Computed values

## Cl substituting for Ni at the coincidence interface of Si-terminated NiSi2(111) with N-terminated TiN(111), one solute atom per 0.88 nm², matched at 7:12 surface cells, rotated by 10.9°, TiN strained by -2.8% and -2.8%
PBEsol results
remark: not checked against measurements; an idealized interface, with no sites tried inside the TiN
segregation energy from a substitutional site in bulk NiSi2 (negative if bound) (most stable site): -3.65 eV

## Sb_Si at the coincidence-site-lattice interface between Si-terminated NiSi2(111) and O-terminated α-quartz SiO2(0001), substituting for Si 0.7 Å from the interface plane, one solute atom per 0.88 nm², matched at 7:4 surface cells, rotated by 19.1°, SiO2 strained by 2.4% and 2.4%
r²SCAN results
remark: not checked against measurements; an idealized interface, with no sites tried inside the SiO2; the partner has distorted
segregation energy from a substitutional site in bulk NiSi2 (negative if bound): -1.50 eV

## P substituting for Ni at the coincidence interface of Si-terminated NiSi2(111) with Ta-terminated WC-type TaN(0001), one solute atom per 0.88 nm², matched at 7:12 surface cells, rotated by 10.9°, TaN strained by -1% and -1%
r²SCAN results
remark: not checked against measurements; an idealized interface, with no sites tried inside the TaN; the solute relaxes over 1 Å off that site
segregation energy from a substitutional site in bulk NiSi2 (negative if bound) (most stable site): -1.58 eV

## Co substituting for Si at the Σ5 (310)[001] symmetric tilt grain boundary in fluorite NiSi2, one solute atom per 0.92 nm²
PBEsol results
remark: not checked against measurements
segregation energy from a substitutional site in bulk NiSi2 (negative if bound) (most stable site): -0.04 eV

## As_Si at the NiSi2(111)/3C-SiC(111) coincidence interface with Si termination on both sides, substituting for Si 2.5 Å from the interface plane, one solute atom per 1.13 nm², matched at 9:13 surface cells, rotated by 13.9°, SiC strained by 2.9% and 2.9%
r²SCAN results
remark: not checked against measurements; an idealized interface, with no sites tried inside the SiC
segregation energy from a substitutional site in bulk NiSi2 (negative if bound): 0.16 eV